When Li2MgCd2Ga (Pmma) (wavelength: 250, thickness: 10) is calculated with PBEsol, from the optical spectrum, the plasma energy of the free electrons is 6.52 eV.
We ran r2SCAN meta-GGA on hexagonal Ag₃O (silver oxide) (P6₃22, no. 182) and found that its formation energy is -0.04 eV/atom.
We ran r2SCAN+rVV10 on Ca2P2Se6 (P21/c) and found that its change of the mean refractive index with pressure is 39.34 10⁻³ per GPa, its largest stress-optic coefficient is 20.62 per TPa, its largest acousto-optic figure of merit for longitudinal sound is 58.1 10⁻¹⁵ s³/kg and its largest Brillouin figure n⁷p²/ρv is 1922.2 10⁻⁹ m² s/kg.
We ran r2SCAN+rVV10 on tetragonal CsBiTi₂O₆ (cesium bismuth titanium oxide) (P4/mmm, no. 123) and found that its magnetic moment is 0.00 μB/atom.
When tetragonal tungsten(VI) oxytetrachloride (WOCl₄) (I4, no. 79) is calculated with HSE06 with spin-orbit coupling, the share of the conduction edge's spins on one axis in HSE06 is 49 %, the spin splitting at the conduction edge in HSE06 is 10 meV, the band gap with spin-orbit coupling in HSE06 is 2.86 eV, the spin splitting at the valence edge in HSE06 is 16 meV, the linear coefficient of the conduction edge's spin splitting in HSE06 is 0.16 eV Å and the overall share of the conduction edge's spins on one axis in HSE06 is 49 %.
When trigonal KAu₃S₂ (potassium gold sulfide) (P3̄m1, no. 164) is calculated with r2SCANh, the magnetic moment is 0.00 μB/atom.
When cubic intermetallic LiScNiSn (F4̄3m, no. 216) is calculated with r2SCAN+rVV10, the density is 6.19 g/cm³, the energy above competing phases is -67 meV/atom and the cohesive energy is 4.19 eV/atom.
When hexagonal NaNbO₂ (sodium niobium oxide) (P6₃/mmc, no. 194) is calculated with rev-vdW-DF2, the formation energy is -2.40 eV/atom.
When SrHfF6 (Cmme) is calculated with r2SCAN meta-GGA, the magnetic moment is 0.00 μB/atom.
We ran derived from VASP (r2SCAN) and from harmonic phonons (PBEsol) on orthorhombic Tb₃Fe₂N₅ (terbium iron nitride) (Immm, no. 71) and found that its harmonic heat capacity per volume at 298 K by PBEsol is 2.63 MJ/(m³·K).
We ran r2SCAN+rVV10 on Rb2SbP (P212121) and found that its formation energy is -0.53 eV/atom.
When monoclinic ordered SnBr₁.₇₅Cl₀.₂₅ (Pm, no. 6) is calculated with r2SCAN+rVV10, the formation energy is -0.87 eV/atom.
When tetragonal Ba₂BiScO₅ (barium bismuth scandium oxide) (I4mm, no. 107) is calculated with r2SCAN meta-GGA, the change of the mean refractive index with pressure is 8.30 10⁻³ per GPa, the largest stress-optic coefficient is 8.67 per TPa, the largest acousto-optic figure of merit for longitudinal sound is 9.79 10⁻¹⁵ s³/kg and the largest Brillouin figure n⁷p²/ρv is 242.9 10⁻⁹ m² s/kg.
We ran r2SCAN+rVV10 on BaRuIrAs2 (I-4m2) and found that its magnetic moment is 0.00 μB/atom.
When orthorhombic intermetallic MoPt (Pmma, no. 51) is calculated with phonons alone in r2SCAN, at 300 K, the mean free path of electrons at 300 K in r2SCAN is 6.7 nm.
We ran an optimally tuned hybrid (PBE-based, with a spin-orbit correction) on orthorhombic digallium triselenide (Ga₂Se₃) (C222₁, no. 20) and found that its calculated excess of the least direct gap over the band gap, by the optimally tuned hybrid is 0.00 eV.